DFT results

HSE06+D3(BJ) run on SnTeS4 [Pmn21], sheet, 2 layers finished: calculated minimum direct band gap = 1.597 eV, m_h* (harmonic average over directions) = 0.513 m0
PBEsol run on Nb4NiPdS8 [No. 2] finished: compression modulus = 113 GPa
r2SCAN+SOC run on BaIr2 [No. 212] finished: average volume per atom = 25.6 Å3/atom
r2SCAN run on beta-aluminum titanate, B dopant on an Al site (B_Al), 1 out of 12 finished: calculated maximum gap around the Fermi energy = 3.392 eV, calculated energy of the lowest unoccupied state relative to the highest occupied state = 3.392 eV
PBEsol run on CsKCdPbO4 [No. 10] finished: average volume per atom = 16.7 Å3/atom
WC run on HfSnSe2Te2 [No. 12], (100) facet, 12.4 Å thick film finished: density of states within about 0.2 eV of the Fermi energy = 0.453 states/eV per atom
r2SCAN+rVV10 run on Ni3Ga7 [No. 229], neutral vacancy on the Ni sublattice (V_Ni), 40-atom simulation cell, Ga-rich chemical potentials finished: formation enthalpy = 0.49 eV
r2SCAN run on SnGeSi [No. 119], P dopant on a Ge site (P_Ge), 1 out of 10 finished: lattice parameter along the a axis = 4.173 angstrom, unit cell dimension c = 17.61 angstrom, average distance from the dopant site to its 4 nearest neighbors = 2.509 angstrom, change in cell volume per atom = -0.102 %